DFT results

With DFT-r2SCAN, we obtain for FePd3Ni2 (P2/m) a calculated bandgap energy of 0.00 eV.
With DFT-PBEsol, we obtain for La2Ru2GeSi (P4mm) a DOS near EF (about ±0.4 eV) of 0.696 states/eV per atom.
With DFT-PBEsol, we obtain for the Mn2CoZn (110) surface (F-43m) (8.0 Å film) (remark: doubtful) a surface energy γ of 2.48 J/m².
With DFT-PBEsol, we obtain for the neutral point defect C_{i} in Ca2HfPt4Ga3 (P-4m2) (30-atom cell) a DOS near EF (about ±0.4 eV) of 0.388 states/eV per atom.
With DFT-r2SCAN, we obtain for TiCoSi (P-62m) a unit-cell parameter a of 5.971 angstrom and a lattice constant c of 3.705 angstrom.
Calculations on Cu4Al3 (R3) with DFT-PBEsol yield an elastic stiffness coefficient c33 of 245.6 GPa, an elastic stiffness coefficient c44 of 40.82 GPa, a frequency of the highest optical mode at Γ in the computed cell of 363.0 cm⁻¹, a Voigt-Reuss-Hill Poisson ratio ν_VRH of 0.335, an isotropic aggregate VP of 5.600 km/s and a vt (polycrystal) of 2.789 km/s.
With OFR2, we obtain for the point defect Nb_{Hf} (site 1 of 2) in Hf2ZrTaS8 (P2/m) (1 in 4) a DOS near EF (about ±0.4 eV) of 0.376 states/eV per atom.
Calculations on the (001) surface of Ti6CO2 (Pnnm) (4.4 Å film) with r2SCAN+D3(BJ)-ATM yield a WF of 3.31 eV.
Calculations on AlInGa6Te6Se2 (Cm) with PET-OMat-S+D3(BJ) (machine-learned potential) yield a modulus of rigidity (Hill average) of 16.57 GPa, a Young's modulus E in the Hill approximation of 41.44 GPa, a frequency of the highest optical mode at Γ in the computed cell of 361.1 cm⁻¹, a mixing energy relative to InGa3Te3Se and AlGa3Te3Se in the P3m1 structure of -5.445 meV atom⁻¹ and a Voigt-Reuss-Hill Poisson ratio ν_VRH of 0.251.
With DFT-PBEsol, we obtain for TlTaF6 (R-3m) a calculated smallest direct gap of 5.368 eV.
Calculations on the neutral point defect Va_{O} (site 3 of 8) in HfTi2VO8 (Cm) (36-atom cell, from the pure elements) with DFT-r2SCAN yield an E_form of 4.76 eV.
With DFT (LDA), we obtain for Rh substituting for Ir in LaIr2B2N (I4/mmm) (1 in 10) (remark: doubtful: it includes the strain energy of another functional's geometry) a substitution energy E_sub of -0.06 eV.
Calculations on BaAg10Zn2 (P-1) with DFT-r2SCAN yield a unit-cell parameter a of 5.401 angstrom, a b-axis length of 7.061 angstrom and a lattice constant c of 7.532 angstrom.
With DFT (LDA), we obtain for the CoSn4 (001) surface (I41/acd) (17.3 Å film) (remark: doubtful) a DOS near EF (about ±0.2 eV) of 0.584 states/eV per atom.
With DFT-PBEsol, we obtain for the Pd3Ag2Sn (010) surface (Cmmm) (12.3 Å film) a DOS near EF (about ±0.2 eV) of 0.219 states/eV per atom.
With PET-MAD-S 1.6 (machine-learned potential), we obtain for Mg6InBi5 (P-1) an average volume per atom of 27.6 A^3/atom.
With DFT (LDA), we obtain for the NiAl5 (110) surface (P4/mmm) (3.9 Å film) (remark: doubtful: it includes the strain energy of another functional's geometry) a surface energy γ of 1.51 J/m².
With optB86b-vdW, we obtain for Ta6OsRu (P4/mmm) a DOS near EF (about ±0.4 eV) of 0.546 states/eV per atom and a mixing energy relative to Ta3Ru and Ta3Os in the P4/mmm structure of -2.515 meV atom⁻¹.
With DFT (LDA), we obtain for the (100) surface of MgPtIn (I4mm) (15.6 Å film) (remark: doubtful: it includes the strain energy of another functional's geometry) a surface energy γ of 1.35 J/m².
With BEEF-vdW, we obtain for the (110) surface of Ca2LaZn3 (P4/mmm) (10.2 Å film) a WF of 3.14 eV.
Calculations on the (100) surface of Rh3Pt7 (C2/m) (20.6 Å film) with DFT-HSE06 yield a DOS near EF (about ±0.2 eV) of 1.124 states/eV per atom.
Calculations on Ga substituting for Al (site 3 of 3) in Sc6InAl5 (C2/m) (1 in 10) with DFT-HSE06 (remark: doubtful: it includes the strain energy of another functional's geometry) yield a substitution energy E_sub of -0.21 eV.
With DFT-PBEsol, we obtain for the (010) surface of Ba2Ir2BGe2 (C2/m) (10.7 Å film) a surface energy γ of 1.20 J/m².
With rVV10, we obtain for Sn4GeSSe9 (Cm) a modulus of rigidity (Hill average) of 15.27 GPa, a Young's modulus E in the Hill approximation of 39.94 GPa and a Voigt-Reuss-Hill Poisson ratio ν_VRH of 0.308.
With HSEsol, we obtain for the ordered GaAs0.4Sb0.6 (100) surface (I-4m2) (8.4 Å film) a VBM depth below vacuum of 4.94 eV.
Calculations on the Pt5Ni4 (001) surface (C2/m) (15.1 Å film) with DFT-r2SCAN yield a mean nearest-neighbour distance of 2.554 angstrom, a vertical distance between the film's topmost and bottommost nuclei of 13.91 angstrom and a minimum nearest-neighbour distance of 2.401 angstrom.
Calculations on the point defect As_{Se} (site 3 of 3) in ordered InSe0.75S0.25 (P63mc) (1 in 18) with r2SCAN+D3(BJ) (remark: doubtful) yield a cell spin magnetic moment of 0.125 Bohr magnetons and a highest spin moment of any atom of 0.041 Bohr magnetons.
With DFT-HSE06, we obtain for the PbSn4Se5 (100) surface (C2/m) (6.1 Å film) (remark: doubtful: the cells may differ in a second way, such as a distortion that only some of them made, so their differences needn't come from the stated change) an electron affinity of 4.01 eV.
Calculations on the neutral point defect Sn_{i} in SnGe7Si4 (Pm) (24-atom cell, from the pure elements) with DFT (LDA) (remark: doubtful: it includes the strain energy of another functional's geometry) yield an E_form of 2.70 eV.
Calculations on the CaIr2O6 (10-11) surface (P-31m) (9.9 Å film) with DFT-PBEsol yield a surface energy γ of 0.91 J/m².
With DFT-r2SCAN, we obtain for Ag2Te3 (Immm) a unit-cell parameter a of 3.265 angstrom, a b-axis length of 8.787 angstrom, a lattice constant c of 10.05 angstrom, a theoretical density of 6.895 g/cc, a mean nearest-neighbour distance of 2.799 angstrom and a minimum nearest-neighbour distance of 2.776 angstrom.
With DFT-r2SCAN, we obtain for the InTiF5 (010) surface (Imm2) (13.4 Å film) an electron affinity of 5.64 eV.